Calculated properties

* Hf6NiSb2 (P31m), Cd substituting for Sb, 1 in 6: DFT (PBE) electronic density of states near the Fermi level (within about 0.4 eV) 0.735 states/eV per atom
* (110) thortveitite-type In<sub>2</sub>Ge<sub>2</sub>O<sub>7</sub> surface (C2/m, no. 12), 15.9 Å thick film: HSE06@PBE ionization potential (IP) 8.79 eV
* (101) RbFe<sub>2</sub>As<sub>2</sub> surface (I4/mmm, no. 139), 3.6 Å thick film: DFT (PBEsol) mean NN distance 2.539 Å, slab thickness d between the centres of the outermost atoms 2.676 Å, min. internuclear distance 2.308 Å
* (110) CoPt<sub>2</sub>Ni surface (Pmmm, no. 47), 8.7 Å thick film: DFT (PBE) electronic density of states near the Fermi level (within about 0.2 eV) 1.279 states/eV per atom, spin polarisation near the Fermi level -58.68 %, highest spin moment of any atom 2.002 μB
* ordered Cd<sub>0.4</sub>Hg<sub>0.2</sub>Zn<sub>0.4</sub>S (R3m, no. 160), Ag<sub>Zn</sub> (site 2 of 2), sublattice concentration 1/8: r2SCAN+D3(BJ) (remark: doubtful) cell spin magnetic moment 0.434 μB, highest spin moment of any atom 0.084 μB
* Ti<sub>3</sub>CN<sub>2</sub> (C2/m, no. 12): DFT (PBEsol) formation enthalpy -1.62 eV per atom
* GeSb<sub>2</sub>Se<sub>2</sub>Te<sub>2</sub> (R3m, no. 160), nanosheet, 1-layer: r2SCANh (remark: doubtful) ionization potential (IP) 4.64 eV
* (100) matlockite-type SrFBr surface (P4/nmm, no. 129), 4.2 Å thick film: r2SCAN meta-GGA ionization potential (IP) 7.38 eV
* monoclinic ZrO2 (P21/c), (010) surface, 7.8 Å film: HSE06 hybrid DFT (remark: doubtful: the cell's symmetry or starting geometry may have kept it from a lower structure) ionization potential (IP) 4.56 eV
* (0001) Pt<sub>2</sub>Bi<sub>3</sub>Sb surface (R-3, no. 148), 11.9 Å thick film: PET-MAD-S 1.6 (machine-learned potential) E<sub>surf</sub> 0.96 J m⁻²
* PbSi<sub>5</sub>N<sub>8</sub> (R-3m, no. 166): r2SCAN meta-GGA calculated max. energy gap near E<sub>F</sub> 1.478 eV, calculated energy separation between the highest filled and lowest empty states 1.478 eV
* (11-20) Sn<sub>2</sub>SiGe<sub>3</sub> surface (P3m1, no. 156), H-terminated 6.3 Å slab: DFT (PBEsol) surface energy γ relative to the bulk crystal and gas-phase H<sub>2</sub> 0.308 J m⁻²
* NbWSe<sub>4</sub> (C2/m, no. 12), nanosheet, 2-layer stack: DFT-LDA electronic density of states near the Fermi level (within about 0.2 eV) 0.559 states/eV per atom
* zinc-blende AlAs (F-43m), (110) surface, 10.0 Å film: HSE06 hybrid DFT ionization potential (IP) 5.81 eV; vs experimental value: AlAs (F-43m): ionisation energy 6 eV
* (110) RuNiAl<sub>2</sub> surface (P4/mmm, no. 123), 10.5 Å thick film: DFT-LDA electronic density of states near the Fermi level (within about 0.2 eV) 0.520 states/eV per atom
* WMo3Ge4Si4 (P4mm): r2SCAN meta-GGA electronic density of states near the Fermi level (within about 0.4 eV) 0.143 states/eV per atom
* (11-20) ordered Ge<sub>0.75</sub>Si<sub>0.25</sub> surface (P3m1, no. 156), H-terminated 5.9 Å slab: DFT (PBEsol) ionization potential (IP) 5.00 eV
* (11-20) SrGaAl surface (P-6m2, no. 187), 4.4 Å thick film: DFT-LDA electronic density of states near the Fermi level (within about 0.2 eV) 0.571 states/eV per atom
* B3C6P2N (P1): DFT (PBEsol) mean separation ⟨d⟩ between phosphorus and its 4 closest neighbors 1.818 Å
* LuF3 (P-3c1), (0001) surface, 10.3 Å film: DFT (PBE) calculated E<sub>gap</sub> 6.72 eV
* ordered Mg<sub>0.25</sub>Zn<sub>0.75</sub>O (Pm, no. 6): r2SCAN meta-GGA atomic volume 11.9 Å³ per atom
* BiSbSe<sub>2</sub>Te (R3m, no. 160): SCAN m<sub>h</sub>* (harmonic average over directions) 0.111 m_e
* Hf<sub>2</sub>ZrS<sub>4</sub>Se<sub>2</sub> (C2/m, no. 12), S<sub>Se</sub><sup>0</sup>, supercell size: 27 atoms, reference: pure elements: DFT-LDA (remark: doubtful: it includes the strain energy of another functional's geometry) defect formation enthalpy ΔH<sub>f</sub> -0.70 eV
* ordered Ga<sub>0.4</sub>Al<sub>0.6</sub>P<sub>0.6</sub>As<sub>0.4</sub> (Imm2, no. 44), P<sub>i</sub><sup>0</sup>, supercell size: 30 atoms, reference: pure elements: DFT (PBEsol) (remark: doubtful: it includes the strain energy of another functional's geometry) defect formation enthalpy ΔH<sub>f</sub> 2.68 eV
* (001) face-centered cubic Tc surface, 7.7 Å thick film: DFT (PBE) workfunction 4.45 eV; vs experimental value: Tc (P63/mmc): work function 4.58 eV (polycrystal)
* (100) ordered Sc<sub>0.8</sub>Al<sub>0.2</sub>N surface (C2/m, no. 12), 18.0 Å thick film: DFT (PBE) (remark: doubtful: it includes the strain energy of another functional's geometry) E<sub>surf</sub> 3.43 J m⁻²
* TiMoN2 (P-3m1): SevenNet-0 (machine-learned potential) atomic volume 10.0 Å³ per atom
* ordered SnTe<sub>0.75</sub>S<sub>0.75</sub>Se<sub>0.5</sub>, nanosheet: r2SCAN+D3(BJ) electronic density of states near the Fermi level (within about 0.4 eV) 0.137 states/eV per atom, mixing energy relative to isostructural Sn<sub>2</sub>S<sub>3</sub>Se and Sn<sub>2</sub>Te<sub>3</sub>Se sheets 25.36 meV/atom
* TiTaC<sub>2</sub> (P4/mmm, no. 123): PET-MAD-S 1.6 (machine-learned potential) atomic volume 10.7 Å³ per atom
* (111) Cu3Au-type TiZn<sub>3</sub> surface, 11.1 Å thick film: DFT (PBE) electronic density of states near the Fermi level (within about 0.2 eV) 0.825 states/eV per atom
* MgSnO<sub>3</sub> (R32, no. 155): DFT (PBE) highest Γ-point phonon frequency of the simulation cell 615.8 cm-1
* KCuH3 (I4/mcm), Y substituting for K, 1 in 8: DFT (PBEsol) substitutional energy -2.53 eV